A Cl atom (bonded to Al, and to Al of the surface; Cl-Al 2.61 Å, Cl-surface Al 2.18 Å) of intact adsorbed AlCl3 on bare amorphous Al2O3 (coverage 0.90 per nm²) was studied in r2SCAN on r2SCAN+rVV10 geometries (remark: one small patch, and a learned potential made the glass; partly dissociated, with a bond stretched by over 18%; a bond of the surface opens), where its Bader charge of Cl (ground state) equals -0.81 e, its Bader charge of Cl (with the core hole, counting its charge) equals 0.00 e and its adsorbate's gain of Bader electrons with the core hole (which overstates the charge transfer) equals 0.15.